Simulation summary

bare Mo(110) versus amorphous HfO2 with 6.7 OH per nm², initial uptake of MoO2Cl2 after the inhibitor butanal (100 Pa; a layer with a one-molecule gap in each cell wherever it stays), precursor at 10 Pa by transition-state theory on optB88-vdW//r2SCAN+rVV10 (no better than guessing on published processes) (remark: r2SCAN+rVV10 missed its lab check on sticking probabilities; first steps on ideal surfaces, not a film's selectivity; one patch of a glass that a learned potential made; this approach missed its lab check on selectivity; uptake on HfO2 is rough; uptake on Mo(110) is rough) -> log10[uptake rate on Mo(110) / uptake rate on HfO₂] at 250 °C 0.0, log10[uptake rate on Mo(110) / uptake rate on HfO₂] at 400 °C 0.0, log10[uptake rate on Mo(110) / uptake rate on HfO₂] at 550 °C -0.4
gas-phase dissociative ionization e⁻ + SiH2(vinyl) → SiH2 + C2H3⁺ + 2 e⁻ by r2SCAN-D4//ωB97X-D3(BJ) (remark: not checked against measurements) -> 0 K thermochemical threshold energy 12.13 eV
the aqueous cleavage of the Si-Cl bond of SiH2(SiH3)-Cl (a cluster model of silicon after a halogen's etch) by water (helped by HF), 3 further explicit waters, etchant at 1 mol/L, associative path by B3LYP-D4/C-PCM (remark: this method missed its lab check; rough, as its top isn't a saddle) -> G(top) − G(bottom) at 25 °C for the two points that set the ωB97M-V barrier 40.7 kJ mol⁻¹
amorphous HfO₂ with 6.7 OH/nm², reaction O-H* + Hf(OtBu)4 → O-Hf(OtBu)3* + tBuOH (Hf(OtBu)4 = tetrakis(tert-butoxo)hafnium) at a full inhibitor layer of bis(dimethylamino)dimethylsilane (bound by SiMe2(NMe2)2 + H* → SiC4H12N* + C2H7N; 1.7 per nm²), surface cell area 1.19 nm², p = 10 Pa by transition-state theory on r2SCAN+rVV10 (remark: not checked against measurements; a higher saddle may lie on the way; a surface atom is drawn up, over an unknown barrier; an unconfirmed saddle; one patch of a glass that a learned potential made; with estimated vibrations) -> common logarithm of the rate coefficient for the reverse process (per second) at 250 °C 12.0, decadic logarithm of the reaction probability per incident molecule at 250 °C -14.8
Ti(OMe)4 adsorbed on bare anatase TiO2(101), coverage 0.86 × 10¹⁴ cm⁻², molecular state by RPBE-D3//r2SCAN+rVV10 (remark: not checked against measurements; counts from the monomer, though the vapour can be largely dimers) -> adsorption energy E_ads (negative = exothermic) -2.00 eV
amorphous oxide of In and Zn in the atomic ratio 1:3, O atom (neighbours Zn at 2.04 Å (which has 4 O), Zn at 2.04 Å (5 O), In at 2.14 Å (6 O), In at 2.16 Å (6 O)), quenched structure 3, no defects, broadening of 1 eV, energy axis shifted so the ZnO peak matches experiment by r2SCAN with a full core hole (remark: such values missed their lab check; a learned potential made the glass) -> E_onset (O K-edge, σ = 0.25 Mb) 531.97 eV, normalized first moment of the O K-edge XAS spectrum over 528–548 eV 538.35 eV, energy position E_max of the only O K-edge XAS maximum 536.5 eV
single O adatom on the Pt(111) surface by r2SCAN+rVV10 (remark: this method missed its lab check on barriers; the program warned about an electronic state) -> lowest hopping diffusion barrier 0.735 eV
gaseous (cyclopentadienyl)tris(dimethylamido)zirconium (ZrCp(NMe2)3), Zr atom (bonded to 3 N and 5 C), isolated gas-phase molecule by r2SCAN ΔSCF on r2SCAN+rVV10 geometries (remark: its lab check passed, but lacked some of these elements; its calibration, in a metal, may not carry over; less sure for a transition metal in a compound) -> binding energy E_b of the zirconium 3d5/2 level with respect to the vacuum level on a scale anchored to one measured peak 185.46 eV
elementary step SiF₃N(CH₃)₂* → SiF₂N(CH₃)₂* + F* on the Ni-terminated (100) surface of δ-Ni₂Si (axes b < a < c) by harmonic transition-state theory on rev-vdW-DF2 (remark: this method missed its lab check on barriers) -> log10 of the forward rate coefficient in s⁻¹ at 200 °C 2.1, log10 of the forward rate coefficient in s⁻¹ at 300 °C 3.8, log10 of the forward rate coefficient in s⁻¹ at 400 °C 5.0, base-10 logarithm of the per-site reverse rate constant in s⁻¹ at 300 °C and unit coverages 2.3, base-10 logarithm of the reactive sticking coefficient at 300 °C -5.2
strained Si(001)-2x1:H (+3.0% in-plane, negative for compression), reaction PH3(g) + H* → PH2* + H2(g) (exchange with a surface group; the two bonds swap partners) at a surface Si atom, 2.51 nm² simulation cell by HSE06-D3(BJ)//r2SCAN+rVV10 (remark: not checked against measurements) -> E_a (relative to the adsorbed state) 2.19 eV, energy of the transition state above the separated reactants 1.84 eV, E_b,rev referenced to the adsorbed products 2.24 eV, energetic span δE, max(E_j − E_i) with state j after state i, desorption included 2.19 eV
ZnGaInO₄ [#10], (V_In + Ga_Zn) complex, Ga and Zn ordered in rows, charge -1, spin 1/2, on the In site with 6 O at a mean 2.19 Å, about Cs symmetry, nucleus: O with 1 Zn at 2.02 Å and 2 In at 2.22 to 2.23 Å, with the most spin by hybrid DFT (HSE06) -> ¹⁷O A-tensor eigenvalue of smallest magnitude 81.9 MHz, intermediate-magnitude principal value of the ¹⁷O hyperfine tensor 82.9 MHz, largest-magnitude principal value of the ¹⁷O hyperfine tensor -317 MHz, core-polarization contribution to the ¹⁷O isotropic hyperfine coupling constant 115 MHz
adsorbate-free Cu(111) surface, ordered monolayer of the amine C6H7N (R-NH2 → RNH2*, R = phenyl), surface density 4.55 molecules per nm², 2 in each cell by rev-vdW-DF2 (remark: not every molecule is bonded to the surface) -> number of adsorbate–surface bonds averaged over the molecules 0.5 per molecule, adsorbate–surface N–Cu bond length 2.18 Å
TiB₂ [#191], point defect Ag_B, rich limits from the elemental reference phases or the onset of spontaneous vacancy formation, neglecting secondary compound phases by RPBE on r2SCAN geometries (remark: not checked against measurements; may not be converged with the cell's size) -> Ag impurity formation energy in the Ti-rich limit, referenced to bulk Ag 5.70 eV, Ag impurity formation energy in the B-rich limit, referenced to bulk Ag 7.26 eV
Re₂C [#194], crystal structure from r2SCAN by LAK -> a-axis ρ₀λ figure of merit in the constant-mean-free-path approximation 16.3 ×10⁻¹⁶ Ω m², ρ₀λ product along c (constant mean free path approximation) 6.88 ×10⁻¹⁶ Ω m², ρ_0λ from the directionally averaged conductivity in the constant-mean-free-path approximation 11.2 ×10⁻¹⁶ Ω m²
hydroxylated monoclinic ZrO₂(001) (7.5 bridging OH per nm²) with adsorbed AlCl₃, coverage 0.93 × 10¹⁴ cm⁻², molecular state by rev-vdW-DF2//r2SCAN+rVV10 (remark: not checked against measurements; counts from the monomer, though the vapour can be largely dimers) -> adsorption energy E_ads (negative = exothermic) -2.41 eV
amorphous oxide of In and Zn in the atomic ratio 5:1, nearest metal to an H on metal at interstitial H (charge -1) by LAK on r2SCAN geometries (remark: such values missed their lab check, which had only other elements; a learned potential made the glass; some sites include a lasting rearrangement of the glass; most sites probably have a lower form) -> mean magnitude of the ¹¹⁵In quadrupolar coupling constant C_Q over 7 sites where that atom is In 160 MHz, ¹¹⁵In nuclear quadrupole coupling constant C_Q (absolute value, minimum over 7 indium sites) 78 MHz, unsigned quadrupolar coupling C_Q of the ¹¹⁵In nucleus, greatest value among 7 sites where the species is In 216 MHz, 1σ variation over 7 In sites in the unsigned ¹¹⁵In NMR quadrupolar coupling C_Q 49 MHz, size of the quadrupole coupling C_Q of ¹¹⁵In (mean over the 3 sites where it's bonded to 4 O and 1 H) 152 MHz, size of the quadrupole coupling C_Q of ¹¹⁵In (mean over the 4 sites where it's bonded to 5 O and 1 H) 166 MHz